We ran r²SCAN+rVV10//rev-vdW-DF2 on C₂H₂(a) → CHC(a) + H(a) on the Si-terminated (111) face of CoSi₂ (remark: the same calculation in rev-vdW-DF2 missed its lab check) and found that its forward activation barrier from the adsorbed reactant is 1.86 eV and its energy of the activated complex relative to the reactant in the gas phase is -0.97 eV. When BHOH* → BH* + OH* on Mo(321) is calculated with RPBE//rev-vdW-DF2, the forward activation barrier from the adsorbed reactant is 0.45 eV. When CH₃CNCH₃* → CH₃CNCH₂* + H* on the Al-terminated θ-CuAl₂(001) surface is calculated with RPBE//rev-vdW-DF2, the forward activation barrier from the adsorbed reactant is 0.92 eV. When CH₃C(C)CH₂(a) → CH₃C(C)CH(a) + H(a) on the Si-terminated (101̄2) face of TaSi₂ is calculated with RPBE//rev-vdW-DF2 (remark: the surface itself rearranges), the forward activation barrier from the adsorbed reactant is 0.70 eV.